DFT results

Within ωB97M-V/C-PCM//B3LYP-D4, Si–N bond cleavage in the silicon nitride cluster model Si(NH2)3-NH2 by HF with acetic acid in aqueous solution (with 3 extra water molecules treated explicitly, 1 mol L⁻¹ preassembled etchant, via an associative pathway) (remark: this method missed its lab check; ωB97M-V's Si-N barriers are far below those from measured etch rates) is found to have a ΔG‡ at 25 °C (maximum rise in G from the reactants or any prior on- or off-path minimum) of 42.0 kJ mol⁻¹ and a log10(k_Eyring/s⁻¹) per bond at 25 °C with 1 mol/L pre-associated etchant of 5.4.
Within r2SCAN-D4/SMD//B3LYP-D4, the aqueous Al(OH)2(H2O)-NHAl(OH)2(H2O) + H3PO4 reaction (Al–N cleavage, AlN cluster model) (extra explicit waters: 3, etchant: 1 M, path: new group binds to the metal first) (remark: this method missed its lab check; the metal has fewer neighbors than in many solids, so may react far more easily than its film; the metal may hold too few waters; ωB97M-V's barriers on metals are below measured ones; forms with a further bridge, which can be much lower, were left out) is found to have a ΔG‡ at 25 °C (maximum rise in G from the reactants or any prior minimum) of 50.6 kJ mol⁻¹ and a common logarithm of the transition-state theory (TST) rate per bond per second in 1 molar etchant at 25 °C of 3.9.
the aqueous oxidation of the Si-Si bond of SiH2(OH)-SiH2SiH3 (a cluster model of silicon) by peracetic acid (3 further explicit waters, etchant at 1 mol/L, multistep oxidation) was studied in PBE0-D3(BJ)/SMD//B3LYP-D4 (remark: this method missed its lab check), where its ΔG‡ at 25 °C (maximum rise in G from the reactants or any prior minimum) equals 75.4 kJ mol⁻¹ and its common logarithm of the transition-state theory (TST) rate per bond per second in 1 molar etchant at 25 °C equals -0.4.
Within DLPNO-CCSD(T)/CBS//B3LYP-D4 plus ωB97M-V/SMD solvation, Ge-H bond breaking in Ge(OH)3-H (etch species: OH⁻, solvent: water) (explicit solvation by 3 further H2O, 1 mol dm⁻³ etchant, associative mechanism as an alternative to the lowest route found) (remark: this method missed its lab check; ωB97M-V's barriers for Ge and SiGe are far above those from measured etch rates) is found to have a ΔG‡ at 25 °C (maximum rise in G from the reactants or any prior minimum) of 121.2 kJ mol⁻¹.
the Ge–O cleavage reaction of GeH3-OH with HF2⁻ (solvent: water) (explicit solvation by 3 further H2O, 1 mol dm⁻³ etchant, associative mechanism as an alternative to the lowest route found) was studied in ωB97M-V/SMD//B3LYP-D4 (remark: this method missed its lab check; rough, as a constrained structure stands in for a saddle), where its ΔG‡ at 25 °C (maximum rise in G from the reactants or any prior minimum) equals 59.5 kJ mol⁻¹.
Within DLPNO-CCSD(T)/CBS//B3LYP-D4 plus ωB97M-V/SMD solvation, the wet-etch step in which aqueous HF cleaves the Ge-H bond of SiGe (modeled as the cluster GeH(SiH3)(OH)-H) (with 3 extra explicit water molecules and 1 M etchant, via a direct route with no adduct, other than the lowest route identified) (remark: this method missed its lab check; ωB97M-V's barriers for Ge and SiGe are far above those from measured etch rates) is found to have a ΔG‡ at 25 °C (maximum rise in G from the reactants or any prior minimum) of 147.7 kJ mol⁻¹.
Si nitride Si-N scission by H3PO4 (Si(NH2)2F-NHSiH3 cluster, aqueous phase) (3 extra explicit H2O, [etchant] = 1 M, associative pathway) was studied in LC-ωPBE-D3(BJ)/SMD//B3LYP-D4 (remark: this method missed its lab check; probably overstates the barrier, as another protonated group would leave first; ωB97M-V's Si-N barriers are far below those from measured etch rates), where its ΔG‡ at 25 °C (maximum rise in G from the reactants or any prior minimum) equals 33.0 kJ mol⁻¹ and its common logarithm of the transition-state theory (TST) rate per bond per second in 1 molar etchant at 25 °C equals 7.0.
Within ωB97M-V/C-PCM//B3LYP-D4, the ethylenediamine-assisted Ge–Si hydrolysis step in the aqueous etching of SiGe (modeled by the Ge(SiH3)(OH)2-SiH3 cluster) (3 extra explicit H2O, [etchant] = 1 M, associative pathway) (remark: this method missed its lab check; ωB97M-V's barriers for Ge and SiGe are far above those from measured etch rates) is found to have a ΔG‡ at 25 °C (maximum rise in G from the reactants or any prior minimum) of 90.9 kJ mol⁻¹ and a common logarithm of the transition-state theory (TST) rate per bond per second in 1 molar etchant at 25 °C of -3.1.
Within DLPNO-CCSD(T)/CBS//B3LYP-D4 plus ωB97M-V/SMD solvation, the aqueous cleavage of the Si-H bond of Si(OH)F2-H by water (3 further explicit waters, in pure water, associative path) (remark: this method missed its lab check) is found to have a ΔG‡ at 25 °C (maximum rise in G from the reactants or any prior minimum) of 87.1 kJ mol⁻¹ and a per-bond log10 TST rate (rate in s⁻¹) in water alone at T = 25 °C of -2.5.
water attack on cluster-modeled SiGe (GeH(SiH3)(OH)-SiH3) with Ge-Si bond rupture in aqueous solution (alternative direct route with no adduct rather than the lowest route found, in neat water with 3 additional explicit waters) was studied in r2SCAN-D4/SMD//B3LYP-D4 (remark: this method missed its lab check; rough, as a constrained structure stands in for a saddle; ωB97M-V's barriers for Ge and SiGe are far above those from measured etch rates), where its ΔG‡ at 25 °C (maximum rise in G from the reactants or any prior minimum) equals 160.3 kJ mol⁻¹.
Within LC-ωPBE-D3(BJ)/SMD//B3LYP-D4, cleavage of the In–O bond by the oxygen atom of NH2OH in an In(OH)2(H2O)-OIn(OH)2(H2O) cluster representing In2O3 in water (extra explicit H2O: 3, etchant: 1 mol/L, path: alternative to lowest found, mechanism: metal binds incoming group first) (remark: this method missed its lab check; the metal has fewer neighbors than in many solids, so may react far more easily than its film; the metal may hold too few waters; ωB97M-V's barriers on metals are below measured ones; forms with a further bridge, which can be much lower, were left out) is found to have a ΔG‡ at 25 °C (maximum rise in G from the reactants or any prior minimum) of 51.8 kJ mol⁻¹.
the aqueous oxidation of the Si-Ge bond of SiH-Ge at a corner of a ten-atom cage cut from silicon and capped with H, as on a (111) face, with Si elsewhere (a cluster model of SiGe) by HO2⁻ (3 further explicit waters, etchant at 1 mol/L, multistep oxidation) was studied in PBE0-D3(BJ)/SMD//B3LYP-D4 (remark: this method missed its lab check; ωB97M-V's barriers for Ge and SiGe are far above those from measured etch rates), where its ΔG‡ at 25 °C (maximum rise in G from the reactants or any prior minimum) equals 54.5 kJ mol⁻¹ and its common logarithm of the transition-state theory (TST) rate per bond per second in 1 molar etchant at 25 °C equals 3.2.
H2PO4⁻-mediated Si–N bond breaking in the SiF3-NHSiH3 cluster model of silicon nitride in water (explicit solvation by 3 further H2O, 1 mol dm⁻³ etchant, associative mechanism as an alternative to the lowest route found) was studied in ωB97M-V/C-PCM//B3LYP-D4 (remark: this method missed its lab check; ωB97M-V's Si-N barriers are far below those from measured etch rates), where its ΔG‡ at 25 °C (maximum rise in G from the reactants or any prior minimum) equals 48.7 kJ mol⁻¹.
the aqueous cleavage of the Ge-Si bond of Ge(SiH3)F2-SiH3 (a cluster model of SiGe) by HF2⁻ (3 further explicit waters, etchant at 1 mol/L, associative path) was studied in ωB97M-V/SMD//B3LYP-D4 (remark: this method missed its lab check; B3LYP-D4 and ωB97M-V disagree, so the saddle may be misplaced; ωB97M-V's barriers for Ge and SiGe are far above those from measured etch rates), where its ΔG‡ at 25 °C (maximum rise in G from the reactants or any prior minimum) equals 141.3 kJ mol⁻¹, its common logarithm of the transition-state theory (TST) rate per bond per second in 1 molar etchant at 25 °C equals -12.0 and its log_10 of the per-bond second-order Eyring rate constant (M⁻¹ s⁻¹) at 25 °C in the dilute limit equals -12.0.
Si-Si bond cleavage in Si(SiH3)2(OH)-SiH3 (a cluster model of silicon) by HF2⁻ in aqueous solution (1 further explicit water, etchant at 1 mol/L, associative path) was studied in ωB97M-V/SMD//B3LYP-D4 (remark: this method missed its lab check; rough, as its top isn't a saddle; with so few waters the separated reactants lie too high, so the etchant seems too reactive), where its ΔG‡ at 25 °C (maximum rise in G from the reactants or any prior minimum) equals 73.9 kJ mol⁻¹, its common logarithm of the transition-state theory (TST) rate per bond per second in 1 molar etchant at 25 °C equals -0.2 and its log_10 of the per-bond second-order Eyring rate constant (M⁻¹ s⁻¹) at 25 °C in the dilute limit equals -0.2.
the aqueous cleavage of the Si-Si bond of SiH-Si under the dimer of a nine-atom cage cut from Si(100) and capped with H (a cluster model of silicon) by F⁻ (adduct-free direct pathway, 1 M etchant, 3 added explicit waters) was studied in ωB97M-V/SMD//B3LYP-D4 (remark: this method missed its lab check), where its ΔG‡ at 25 °C (maximum rise in G from the reactants or any prior minimum) equals 118.3 kJ mol⁻¹, its common logarithm of the transition-state theory (TST) rate per bond per second in 1 molar etchant at 25 °C equals -7.9 and its log_10 of the per-bond second-order Eyring rate constant (M⁻¹ s⁻¹) at 25 °C in the dilute limit equals -7.9.